1. reactant complex (RC) of the protolysis RhCl(PF₃)₂(g) + CH₃OH(g) → Rh(CH₃O)(PF₃)₂(g) + HCl(g), 2S+1 = 1: r2SCAN-D4//ωB97X-D3(BJ) (remark: not checked against measurements) relative enthalpy ΔH at 298 K (isolated reactants taken as zero) -114.3 kJ/mol
2. the reactant complex of the gas-phase ligand exchange Si(OCH3)4 + BH3 → SiH(OCH3)3 + BH2OCH3, singlet: ωB97M-V//ωB97X-D3(BJ) (remark: not checked against measurements) relative enthalpy ΔH at 298 K (isolated reactants taken as zero) -77.3 kJ/mol